Computed values

Task: estimate the harmonic transition-state theory on optB88-vdW//rev-vdW-DF2 result for CH3CH2I* dissociation to CH2CH2I* and H* on the Ir(111) surface at a Cp precoverage of 1.9 nm⁻² (A = 1.61 nm²) (remark: the same calculation in rev-vdW-DF2 missed its lab check on clean surfaces' barriers; the layer has a lower arrangement that the search missed; further bonds break past the saddle).
Answer: log10 of the forward rate constant in s⁻¹ at 200 °C 10.3, log10 of the forward rate constant in s⁻¹ at 300 °C 10.7, log10 of the forward rate constant in s⁻¹ at 400 °C 11.1 and log10 of the reverse reaction rate per site in s⁻¹ at unit coverages and 300 °C 10.0

Q: What does HSE06 give for a Si vacancy near the heterointerface of Si0.5Ge0.5 coherently grown on Si(001) (depth 4.8 Å in Si (interface 1), site coordinated by 4 Si) (remark: one site in one model; this method missed its lab check)?
A: The isotropic 29Si hyperfine parameter at the most spin-polarized atom in charge state +1 is -343.8 MHz.

Task: estimate the rev-vdW-DF2 result for an ordered monolayer of the thiol C6HF5S (R-SH → RS* + ½ H2, R = pentafluorophenyl) on unmodified NiAl (110) surface (Γ = 3.46 molecules nm⁻², 2/cell) (remark: this kind of calculation missed its lab check).
Answer: monolayer thickness (top atom of the uncoated surface to top atom of the molecules, excluding H) 6.3 angstrom

Q: What does BEEF-vdW on rev-vdW-DF2 geometries give for an ordered monolayer of the sulfonic acid C10H5F17O3S (R-SO3H → RSO3* + ½ H2, R = 1H,1H,2H,2H-perfluorodecyl) on clean Ta(110) (remark: this kind of calculation missed its lab check)?
A: The grafting density giving the lowest per-molecule energy (of 2.61, 3.26 and 3.72) is 3.26 molecules/nm².

Task: estimate the PBEsol on r2SCAN geometries result for Rh impurity in AuAl2 (purple plague) in No. 225 (element-rich limits at μ_i = μ_i(pure element) or where a vacancy formation energy reaches zero, other compounds neglected) (remark: the same calculation in r2SCAN missed its lab check).
Answer: equilibrium activation energy for diffusion by the Al vacancy mechanism, relative to its most stable site (Au-rich limit) 3.29 eV and equilibrium activation energy Q for diffusion via Al vacancies in the Al-rich limit, measured from its lowest-energy site 6.01 eV

Q: What does RPBE//rev-vdW-DF2 give for the reaction Ti(CH3)2Cp2* → Ti(CH3)2(Cp)* + (Cp)* on Si/Ti-terminated Ti5Si3(0001) (remark: the program warned about an electronic state; the path may rise further; only an estimate, as no saddle converged)?
A: The energy barrier for the surface reaction from the adsorbed initial state is 0.44 eV and the TS energy vs. gas-phase reactant is 0.30 eV.

Task: estimate the ωB97M-V/SMD//B3LYP-D4 result for the second transition state in the aqueous oxidation of the Ge-Si bond of GeH(SiH3)2-SiH3 (a cluster model of SiGe) by ClO⁻ (3 further explicit waters, etchant at 1 mol/L, multistep oxidation; at this point: Ge-O forms, Ge-Si breaks and O-Cl breaks).
Answer: Ge–Si(leaving group) Wiberg bond index 0.78, IAO partial charge of the central Ge -0.16 e, IAO charge on the leaving Si 0.63 e and WBI(Ge–O, forming) 0.10

Task: estimate the optB88-vdW//rev-vdW-DF2 result for the reaction Al(CH3)3* → Al(CH3)2* + CH3* on Al-terminated γ-TiAl(110) precovered with 17.5 Al per nm² (A = 1.37 nm²) (remark: the same calculation in rev-vdW-DF2 missed its lab check on clean surfaces' barriers).
Answer: TS energy vs. gas-phase reactant -0.86 eV and transition-state destabilisation relative to the clean surface, both energies referenced to the gas (positive = less stable) 0.06 eV

Task: estimate the rev-vdW-DF2 result for atomic iodine on the Ni-terminated (100) surface of δ-Ni2Si (lattice axes b < a < c), precovered with 2.9 PF3 per nm² (A = 1.05 nm²).
Answer: shortest interfacial I–Ni bond, adsorbate I to surface Ni 2.56 angstrom

Task: estimate the r2SCAN result for α-In2Se3-type AlGaSSe2 monolayer, atomic planes Se/Al/S/Ga/Se from bottom to top (E(AbCaB) − E(polar, fourfold metal below), AbCaB with sixfold metals and centred middle anion in the polar cell) (remark: not checked against measurements; the polar form is unstable).
Answer: E − E_polar 455.59 meV per 5-atom cell

Task: estimate the RPBE on rescaled rev-vdW-DF2 geometries result for substitutional Rh at the Co site 0.1 Å below the Co/Si-terminated CoSi(100) surface (remark: the same calculation in rev-vdW-DF2 missed its lab check on pure metals).
Answer: E_seg (vs. equivalent site 4.3 Å deep, negative when this site is preferred) -0.71 eV

Q: What does HSE06 give for a zirconium dopant on a gallium site neighboring a zinc dopant on a gallium site in β-gallium oxide in No. 12 (lowest formation energy configuration for each q) (remark: not checked against measurements)?
A: The relaxation volume in charge state +1 with the Fermi level at the valence band maximum is 12.2 Å3 and the relaxation volume of the defect with charge +1, electron chemical potential at the CBM is 19.6 Å3.

Task: estimate the HSE06 result for a gallium vacancy neighboring a hafnium dopant on an indium site in InGaZnO4 (IGZO) in No. 10 (cation-ordered structure, In site coordinated by 6 O, average distance 2.19 Å, total magnetic moment 3 μB for q = +3 and 2 μB for q = +2) (remark: the same atoms are lower as another defect; the spin is unsure; the carrier changes its orbital on the way; from an extrapolated curve; such barriers missed their lab check, and real ones can be far lower).
Answer: classical activation energy for electron capture at charge +3, from the CC diagram 0.34 eV

Q: What does r2SCAN give for a nitrogen dopant on an oxygen site neighboring a nitrogen dopant on an oxygen site in rhombohedral perovskite lanthanum aluminate (charge +4, C1 symmetry, local vibrational mode: the only one, mainly a stretch of N-N) (remark: the structure may be metastable in r2SCAN)?
A: The fraction of the mode's kinetic energy on one of the two N atoms of the defect is 0.50, the E_kin(atom)/E_kin(mode) for the other of the two N atoms in the defect is 0.50 and the vibration angle from the c-axis for one of the two defect N atoms is 86 deg.

Task: estimate the r2SCAN molecular dynamics result for one impact of a neutral 35 eV Ar atom on initially bare Si(100), with buckled dimers (p(2×2)), after adding 10.2 Cl per nm² (incident along the normal, aimed at a point 0.1 Å from the highest Si atom, on a line that passes 1.85 Å from Cl 1.0 Å above the top and 0.10 Å from Si at the top, slab at 0 K, at the moment of the greatest force on the projectile) (remark: one trajectory, not a mean).
Answer: projectile force F_proj 49.3 eV/Å, instantaneous distance of the projectile from the nearest silicon atom 1.49 angstrom, depth of the incident particle beneath the highest host atom (negative when above) -1.29 angstrom and projectile kinetic energy 5.51 eV

Q: What does HSE06 give for tantalum at an interstitial site in ZrSiO4 (zirconium silicate) in No. 141 (remark: this charge state isn't settled)?
A: The Ta–O nearest-neighbour bond length for charge +5 is 1.81 angstrom, the Ta–O nearest-neighbour bond length for charge +4 is 1.95 angstrom, the Ta–O nearest-neighbour bond length for charge +3 is 2.01 angstrom, the Ta–O nearest-neighbour bond length for charge +2 is 2.07 angstrom, the Ta–O nearest-neighbour bond length for charge +1 is 2.12 angstrom and the Ta–O nearest-neighbour bond length for charge 0 is 2.16 angstrom.